r2SCAN+D3(BJ) gives ordered Sr₂OI₁.₅Br₀.₅ in Cm an ε∞ (isotropic average) of 3.536 and a n∞ (orientational average) of 1.880.
PBEsol gives BaYCuSe3 in Cmcm (-1% biaxial strain in the (001) plane) (remark: doubtful) an ε∞ (isotropic average) of 8.027 and a n∞ (orientational average) of 2.833.
PBEsol gives Bi1 K1 S1 Se1 in Cm (remark: doubtful) an ε∞ (isotropic average) of 11.63 and a n∞ (orientational average) of 3.410.
PBEsol gives Ba1 Cs1 Sb1 in P4/nmm (remark: doubtful) an ε∞ (isotropic average) of 6.925 and a n∞ (orientational average) of 2.631.
PBEsol predicts that Al7 As5 P1 Sb1 in R3m (remark: doubtful) has an ε∞ (isotropic average) of 9.758, a Tr(κL)/3 at 300 K of 29.78 W/m-K, a lattice thermal conductivity perpendicular to the c axis at 300 K of 35.23 W/m-K, a lattice thermal conductivity parallel to c (300 K) of 18.88 W/m-K, an isotropic average of the lattice thermal conductivity tensor at 300 K in the absence of isotopic disorder of 29.96 W/m-K and a n∞ (orientational average) of 3.124.
PBEsol gives LiAgCdSiSe3Te in P1 (remark: doubtful) an ε∞ (isotropic average) of 7.583 and a n∞ (orientational average) of 2.754.
PBEsol predicts that Cu2Al2SeSTe2 in C2 (remark: doubtful) has an ε∞ (isotropic average) of 9.136 and a n∞ (orientational average) of 3.023.
PBEsol predicts that Ba2 C3 Cd1 N6 in C2/m has an ε∞ (isotropic average) of 3.724 and a n∞ (orientational average) of 1.930.
PBEsol gives digallium pentatelluride in I4/m (uniaxial strain ε = -1.2% along [001]) (remark: doubtful) an ε∞ (isotropic average) of 17.27 and a n∞ (orientational average) of 4.155.
Experiment gives unstrained MgTiO3 (geikielite (hexagonal), R-3) a refractive index of 2.19 (mean index). r2SCAN+D3(BJ)-ATM gives lithium niobate-type magnesium metatitanate (uniaxial ε_[112̄0] = +2%, ε⊥ = 0) an ε∞ (isotropic average) of 4.678 and a n∞ (orientational average) of 2.163.
r2SCAN+D3(BJ) predicts that H4 La4 S2 Se1 Te1 in C2/m has an ε∞ (isotropic average) of 7.321 and a n∞ (orientational average) of 2.706.
r2SCAN predicts that ordered Cs₀.₅K₁.₅AuSb in Pm (cell parameters taken from CsK₃Au₂As₂) (remark: doubtful) has an ε∞ (isotropic average) of 7.253 and a n∞ (orientational average) of 2.693.
r2SCAN predicts that half-Heusler NbCoGe has an ε∞ (isotropic average) of 20.46, a n∞ (orientational average) of 4.523 and a Δn (ne − no) of 0.000.
r2SCAN predicts that S4 Si1 Ti1 in I4₁/amd (remark: doubtful) has an ε∞ (isotropic average) of 11.76 and a n∞ (orientational average) of 3.430.
PBEsol predicts that sodium tetrafluorobromate(III) in I4̄ has an ε∞ (isotropic average) of 1.991, a n∞ (orientational average) of 1.411 and a Δn (ne − no) of -0.206.
PBEsol gives rubidium dibromoiodide in R3̄m an ε∞ (isotropic average) of 3.951, a n∞ (orientational average) of 1.988 and a Δn (ne − no) of 0.641.
PBEsol gives ordered Hg₀.₂₅Mg₀.₇₅Te in Amm2 (remark: doubtful) an ε∞ (isotropic average) of 7.348 and a n∞ (orientational average) of 2.711.
When unstrained AlAs (F-43m) is measured, the refractive index is 2.98 (at 870 nm). When unstrained AlAs (zinc-blende, F-43m) is measured, the electronic permittivity is 8.2. AK13 gives zinc-blende AlAs in F-43m (+3% uniaxial strain along [110], other dimensions held) an ε∞ (isotropic average) of 7.448 and a n∞ (orientational average) of 2.729.
PBEsol gives Br1 Cl1 F2 Pd1 Rb2 in Amm2 an ε∞ (isotropic average) of 3.096 and a n∞ (orientational average) of 1.760.
PBEsol predicts that ScNaS2 in R-3m (remark: doubtful) has an ε∞ (isotropic average) of 5.726 and a n∞ (orientational average) of 2.393.
PBEsol predicts that Ag1 Sc1 Se2 in P4̄2₁m (remark: doubtful) has an ε∞ (isotropic average) of 12.73 and a n∞ (orientational average) of 3.568.
PBEsol gives Ga4 N5 Y1 in I4/m (cell parameters taken from ScGa₄N₅) (remark: doubtful) an ε∞ (isotropic average) of 8.521 and a n∞ (orientational average) of 2.919.
AK13 gives As1 Na1 S2 in Pm (remark: doubtful) an ε∞ (isotropic average) of 6.959 and a n∞ (orientational average) of 2.638.
PBEsol gives Ag1 Cl6 Na2 Tl1 in R3 (remark: doubtful) an ε∞ (isotropic average) of 5.142 and a n∞ (orientational average) of 2.268.
PBEsol gives Br2 Cl4 Cs2 Th1 in C2/m an ε∞ (isotropic average) of 3.073 and a n∞ (orientational average) of 1.753.
As measured, SiC (F-43m) has an electronic permittivity of 6.38 (3C, infrared transmission) and a refractive index of 2.65 (cubic, at 589 nm). As measured, SiC (moissanite, P63mc) has a size of the birefringence of 0.043 (synthetic). r2SCAN gives 3C-silicon carbide an ε∞ (isotropic average) of 6.521, a n∞ (orientational average) of 2.554 and a Δn (ne − no) of 0.000.
LDA predicts that Br1 Cl1 H2 O2 Pb2 in P3m1 has an ε∞ (isotropic average) of 4.768, a n∞ (orientational average) of 2.183 and a Δn (ne − no) of 0.105.
PBEsol gives Ca1 Na2 S1 Sn1 Te3 in Cm (remark: doubtful) an ε∞ (isotropic average) of 5.306 and a n∞ (orientational average) of 2.304.
PBEsol predicts that Mg3BN3 in P63/mmc (+3% uniaxial strain along [1-100], other dimensions held) (remark: doubtful) has an ε∞ (isotropic average) of 4.259 and a n∞ (orientational average) of 2.064.
r2SCAN+D3(BJ)-ATM predicts that Ca2V2O7 in P-1 (+1% biaxial strain in the (001) plane) has an ε∞ (isotropic average) of 3.751 and a n∞ (orientational average) of 1.937.
PBEsol predicts that Ba1 Cl1 Sb1 Sr1 in R3m (remark: doubtful) has an ε∞ (isotropic average) of 7.239 and a n∞ (orientational average) of 2.691.
r2SCAN predicts that Ca4 O13 Sc6 in I4̄3m has an ε∞ (isotropic average) of 3.002, a n∞ (orientational average) of 1.733 and a Δn (ne − no) of 0.000.